Simulation summary

Crystal; Space group; Theory; Result
SrCu3Pd4O12; Im-3; r2SCAN+U; cell volume per atom 10.5 Å^3/atom
Sr2Ag3RuO6; C2/m; r2SCAN; "4d orbital population per Ag atom (occupied states) 9.7; mean energy of the filled silver 4d states measured from the valence band edge -3.13 eV; 4d orbital population per Ru atom (occupied states) 5.5; mean energy of the filled ruthenium 4d states measured from the valence band edge -4.27 eV; 2p orbital population per O atom (occupied states) 5.1; mean energy of the filled oxygen 2p states measured from the valence band edge -2.98 eV"
Y3Se2S2; C2/m; r2SCAN+rVV10; "average net Bader charge per Y atom 1.90 e; average net Bader charge per Se atom -1.44 e; average net Bader charge per S atom -1.41 e"
Eu6TaO12; R-3; r2SCAN; formation energy per atom -3.14 eV per atom